{"formula": "one H2O molecule on free-standing monolayer h-BN with a triangular 16-atom hole (ten B and six N) whose 12 rim atoms are replaced by O", "case": "the relaxed defect's two sides differ, and one is called the upper", "xc": "RPBE-D3(0) on r²SCAN+rVV10 geometries", "remark": "r2SCAN+rVV10 missed its lab check on the few such cases measured; partly strain, at r2SCAN+rVV10's lattice constant; only a gas that has settled in a well meets a barrier", "saddle-point energy for passage through the sheet, referenced to the gas phase [eV]": -0.275}
{"formula": "one NH3 molecule on suspended monolayer 1H-MoS2 with a vacancy of one Mo atom and all six S atoms bonded to it", "xc": "RPBE-D3(0) on r²SCAN+rVV10 geometries", "remark": "r2SCAN+rVV10 missed its lab check on the few such cases measured; the empty opening is metastable; the gas bonds to the opening on its way, and may stay there; the molecule can also react with the sheet; partly strain, at r2SCAN+rVV10's lattice constant; only a gas that has settled in a well meets a barrier", "saddle-point energy for passage through the sheet, referenced to the gas phase [eV]": -0.87}